Simulation summary

When Hf4NH5 (R3m) is calculated with r2SCAN, the ΔH_f is -0.80 eV/atom.

When Co2Ti3Zn (Fd-3m, cubic) is calculated with a learned potential, quasi-harmonic to first order, on a structure that the potential relaxed and DFT didn't, the orientationally averaged coefficient of linear thermal expansion α at 300 K from a machine-learned interatomic potential is 10.3 ×10⁻⁶ K⁻¹, the mean α_L (ML potential, 300–1000 K) is 10.9 ×10⁻⁶ K⁻¹, the mean Grüneisen constant at 300 K using a machine-learned force field is 1.67, the thermal pressure coefficient αK_T at 300 K (MLIP) is 4.52 MPa/K, the linear thermal expansion coefficient along the a axis at 300 K from a machine-learning potential is 10.3 ×10⁻⁶ K⁻¹ and the linear thermal expansion coefficient along the b axis at 300 K from a machine-learned potential is 10.3 ×10⁻⁶ K⁻¹.

We ran r2SCAN+U on Cu2NiO4 (C2/c, monoclinic) and found that its volume per atom is 9.7 Å³/atom.

When Pt4Zn3Al (I4/mmm) is calculated with r2SCAN, the magnetic moment is 0.00 μB/atom.

We ran r2SCAN+rVV10 on SbSe2Tl (P21/m, monoclinic) and found that its density is 7.14 g/cm^3, its E_compound − E_competing phases is -22 meV atom⁻¹ and its E_coh is 3.01 eV/atom.

When LaCoBN (P4/nmm) is calculated with r2SCAN, the magnetic moment is 0.00 μB/atom.

We ran PBEsol+DMFT at 600 K with no U on the anions, paramagnetic, at long wavelengths on Sr4Fe4O11 (Cmmm) (double counting: following, bands: pbesol, kelvin: 600, wavelength: 633) and found that its DMFT refractive index n in the long-wavelength limit is 3.20.

We ran r2SCAN on Ag5B2Zr2 (P-3m1, trigonal) and found that its density is 8.52 g/cm^3, its E_compound − E_competing phases is 76 meV atom⁻¹, its E_coh is 4.54 eV/atom and its electronic DOS g(E_F) is 0.34 per eV per atom.

When CCsN3 (P-1, triclinic) is calculated with HSEsol, the calculated smallest direct gap is 4.98 eV, the calculated electronic band gap E_g with SOC included is 4.98 eV, the density is 3.27 g/cm^3 and the E_compound − E_competing phases is 38 meV atom⁻¹.

We ran r2SCAN on TaV5Si2 (P-4m2) and found that its magnetic moment is 0.20 μB/atom.

We ran r2SCAN on the (010) surface of SrSn2O5 (Cmcm) and found that its surface formation energy is 0.67 J/m2.

We ran r2SCAN on Al2B8Zr5 (P-3m1, trigonal) and found that its ΔH_f is -0.86 eV/atom.

We ran r2SCAN+rVV10 on the (103) surface of As2CdSi (P-42c, tetragonal) (remark: perhaps lowered by a distortion) and found that its surface formation energy is 0.74 J/m2.

We ran r2SCAN+rVV10 on AsInSSi (R3m, rhombohedral) and found that its bulk modulus is 34 GPa.

When Pd3Te4 (R-3m, rhombohedral) (spin-orbit: if heavy) is calculated with the Boltzmann equation for a metal (on r2SCAN's electron-phonon coupling, with PBEsol's spin-orbit correction), the phonon-limited electrical resistivity at 300 K is 24.27 uOhm cm, the r2SCAN electron-phonon resistivity at 300 K in the lowest-resistivity direction, including any SOC correction is 19.73 uOhm cm, the maximum-to-minimum directional resistivity ratio from r2SCAN with any spin-orbit coupling correction is 2.28, the r2SCAN electron mean free path at 300 K, including any spin-orbit correction is 7.2 nm, the τ_Drude (300 K, r2SCAN, SOC-corrected where applicable) is 9.3 fs and the r2SCAN resistivity of a square wire of width 8 nm at 300 K, including any spin-orbit correction is 35.1 uOhm cm.

We ran r2SCAN+DMFT at 600 K with no U on the anions on N3ScTi2 (C2/m, monoclinic) and found that its DMFT optical spectral weight below 0.5 eV relative to band theory is 97 %, its DMFT-calculated visible light transmission (VLT) through a 10 nm layer is 79 %, its fraction of incident solar energy absorbed by the flat metal surface in DMFT is 37 %, its optical absorption coefficient α at λ = 633 nm (DMFT) is 38.8 per μm, its R(633 nm) from DMFT is 64 % and its calculated paramagnetic-state gap in the dynamical mean-field theory calculation of optical properties is 0.0 eV.

We ran r2SCAN on GeRuSc (P-62m, hexagonal) and found that its density is 7.51 g/cm^3, its E_compound − E_competing phases is -119 meV atom⁻¹, its E_coh is 5.58 eV/atom and its electronic DOS g(E_F) is 0.28 per eV per atom.

When HgO6V2 (Pbcn, orthorhombic) is calculated with r2SCAN+U, the density is 6.46 g/cm^3 and the E_compound − E_competing phases is 28 meV atom⁻¹.

We ran derived from Berry phases for the Born charges (r2SCAN+U) on NpO6W (Pc, monoclinic) and found that its largest principal Born effective charge of W is 9.92 e.

We ran r2SCAN+rVV10 on Cs2F4HfO2 (C2, monoclinic) and found that its calculated bandgap energy is 4.08 eV.

We ran r2SCAN+U on Cu2O4Th (I41/a, tetragonal) and found that its calculated smallest direct gap is 1.81 eV.

We ran r2SCAN on tistarite (O3Ti2) and found that its magnetic moment is 0.00 μB/atom.

When the (001) surface of As2CdHgP2 (P41, tetragonal) is calculated with r2SCAN, the surface formation energy is 0.44 J/m2.

When CuK5O4 (Cc, monoclinic) (temperature: 300) is calculated with HSE06, the κ_ph at 300 K along the most thermally conductive direction, from the BTE at the HSE06 level is 1.24 W/(m K), the mean phonon thermal conductivity κ_ph at 300 K for isotopically pure material (Boltzmann transport, HSE06) is 0.96 W/(m K), the 4ph share of the total scattering rate of heat-carrying phonons at 300 K (HSE06 phonon BTE) is 14.1 %, the phonon mean free path at which the normalized cumulative κ_L reaches 0.5 (BTE with HSE06, T = 300 K) is 9.1 nm, the lattice thermal conductivity κ_a at 300 K (Boltzmann transport, HSE06 hybrid functional) is 1.24 W/(m K) and the HSE06 phonon thermal conductivity in the b direction at 300 K from Boltzmann transport theory is 0.78 W/(m K).

We ran vdW-DF-cx on MoS2Sn2 (P-6m2, hexagonal) and found that its calculated bandgap energy is 0.00 eV.

We ran linear response in r2SCAN on BRh2 (Pbcn, orthorhombic) (spin-orbit: if heavy) and found that its λ_e-ph is 0.42.

We ran r2SCAN+rVV10 on As4PdS2Se6Tl2 (P-1, triclinic) and found that its E_compound − E_competing phases is 28 meV atom⁻¹.

We ran r2SCAN+rVV10 on Si2AsP (P-6m2) (temperature: 300) and found that its κ_L,c(300 K) from DFT (r2SCAN) + phonon BTE is 2.50 W/(m K).

When F15NdZr3 (R3m, rhombohedral) is calculated with at 0 K, r2SCAN, the maximum clamped Pockels coefficient r^S is 1.85 pm/V, the maximum clamped n³r/ε (ε along the applied field) is 0.82 pm/V and the clamped (n³r)_max is 7.0 pm/V.

We ran r2SCAN on Ba5Bi6KO18 (P3, trigonal) and found that its reflectivity difference ΔR between polarisations at λ = 555 nm is 1 points.

We ran r2SCAN+rVV10 on the (100) surface of AsCsK2 (Fm-3m, cubic) (remark: may be polar) and found that its surface formation energy is 0.56 J/m2.

When SrBi4Ta2O11Te (Pmc21) is calculated with r2SCAN, the bulk modulus is 74 GPa.